Computed values

compound  space group  system  functional  remark  result  lab value
rock-salt PbTe  -  (0 0 1) face, film 6.6 angstroms in thickness  RPBE  -  valence band maximum below the vacuum level 4.5 eV  PbTe (Fm-3m): ionisation energy 5 eV (sum of gap and electron affinity)
L12 ScPd₃  Pm3̄m, #221  -  DFT (PBE)  doubtful  electronic density of states near the Fermi level (within about 0.4 eV) 0.523 states/eV per atom  -